Computed values

| crystal | symmetry | functional | result |
|---|---|---|---|
| La2PdRhO6 (lanthanum palladium rhodium oxide) | C2/m | r2SCAN meta-GGA | electron effective mass at 14° from the normal to the ab plane 7.2 m_0; electron effective mass along the b axis 8.2 m_0; electron mass 14° off the a-axis 25 m_0 |
| Cs3Y2PuSe6 | C2/m | r2SCAN+rVV10 | m_n* at 7° to the bc-plane normal 12 m_0; electron effective mass along the b axis 13 m_0 |
| CoGa2S4 | I-4 | r2SCAN meta-GGA | effective mass of conduction electrons within the a–b plane 2.5 m_0; electron effective mass along c 3.4 m_0 |
| LaOBr | P4/nmm | r2SCAN meta-GGA | effective mass of conduction electrons within the a–b plane 0.71 m_0; electron effective mass along c 1.7 m_0 |
| ordered LiTlSe1.5S0.5 | C2 | r2SCAN+rVV10 | m_e* at 21° from [101] 0.30 m_0; m_e* perpendicular to that axis 0.23 m_0 |
| C14H14CoN8O2 | P21/c | r2SCAN+rVV10 | electron effective mass along the b axis 4.2 m_0; conduction-band effective mass at 3° from the c axis 5.8 m_0; m_n* at 3° to the bc-plane normal 8.3 m_0 |
| Hf2ON2 | P1 | r2SCAN meta-GGA | effective electron mass along a direction 19° from [010] 0.63 m_0; m_e* at 13° from [111] 0.70 m_0; electron mass 17° off the a-axis 0.72 m_0 |
| FrSb2 | C2/m | r2SCAN+rVV10 | electron effective mass along the b axis 0.12 m_0; effective mass of electrons along the ab-plane normal 0.25 m_0; electron effective mass along [100] 0.97 m_0 |
| ErI3 | C2/m | r2SCAN+rVV10 | electron effective mass along the b axis 0.56 m_0; m_e* at 10° from [101] 0.70 m_0; m_e* at 10° from [10−1] 1.5 m_0 |
| Rb4PdP2S8 | P-1 | r2SCAN+rVV10 | m_e* at 2° from [10−1] 1.4 m_0; m_e* at 21° from [101] 20 m_0 |
| K3Sr2PtO6 (potassium strontium platinum oxide) | C2/m | r2SCAN meta-GGA | electron effective mass along the b axis 12 m_0; electron mass 3° off the a-axis 22 m_0 |
| Nb2Br8Cl | P-1 | r2SCAN+rVV10 | m_e* at 4° from [1−11] 0.70 m_0; electron effective mass along [1−1−1] 4.1 m_0 |
| K3Na2LiTeO6 | Cc | r2SCAN meta-GGA | electron effective mass along [10−1] 0.47 m_0; m_e* perpendicular to that axis 0.48 m_0 |
| Tl3Sm2BiSe6 | C2/m | r2SCAN+rVV10 | electron effective mass along [10−1] 0.13 m_0; m_e* at 5° from [101] 0.42 m_0; electron effective mass along the b axis 0.45 m_0 |
| Cs2LiCrH6 (cesium lithium chromium hydride) | P-3m1 | r2SCAN meta-GGA | effective mass of conduction electrons within the a–b plane 1.5 m_0; electron effective mass along c 0.93 m_0 |
| Rb2NaAl3F12 (rubidium sodium aluminum fluoride) | P21/m | r2SCAN meta-GGA | m_e* at 12° from [101] 0.55 m_0; m_e* perpendicular to that axis 0.54 m_0 |
| RbAuGeS3 | C2/m | r2SCAN+rVV10 | electron effective mass along the b axis 0.25 m_0; electron effective mass along c 1.1 m_0; effective electron mass along a* 1.6 m_0 |
| Rb2S (rubidium sulfide) | Pnma | r2SCAN+rVV10 | electron effective mass along c 0.32 m_0; electron effective mass along [100] 0.32 m_0; electron effective mass along the b axis 0.33 m_0 |
| Ba2MoO3F4 | Cc | r2SCAN meta-GGA | electron effective mass along c 0.92 m_0; electron effective mass along the b axis 25 m_0; effective electron mass along a* 26 m_0 |
| Li7AuN2 (lithium gold nitride) | Cmmm | r2SCAN meta-GGA | electron effective mass along c 0.054 m_0; electron effective mass along the b axis 0.35 m_0; electron effective mass along [100] 3.4 m_0 |
| Cs2SiSe4 | C2/m | r2SCAN+rVV10 | electron effective mass along the b axis 1.4 m_0; m_n* at 12° to the bc-plane normal 1.7 m_0; conduction-band effective mass at 12° from the c axis 7.1 m_0 |
| GaCrS3 (gallium chromium sulfide) | Pnma | r2SCAN meta-GGA | electron effective mass along the b axis 2.5 m_0; electron effective mass along [100] 4.8 m_0; electron effective mass along c 5.1 m_0 |
| Li3Mg(CO3)(PO4) | P21 | r2SCAN meta-GGA | electron effective mass along [100] 1.2 m_0; electron effective mass along c 1.6 m_0; electron effective mass along the b axis 4.0 m_0 |
| Nb-Ru-Sn compound Nb2Ru3Sn2 | R3m | r2SCAN meta-GGA | effective mass of conduction electrons within the a–b plane 0.33 m_0; electron effective mass along c 0.26 m_0 |